Compound, Case, Functional, Net spin moment of the cell [μB], Largest spin moment on one atom [μB]
cubic sodium selenoantimonate, "phosphorus atom occupying a selenium lattice site, 1 in 16", DFT (PBEsol), 1, 0.311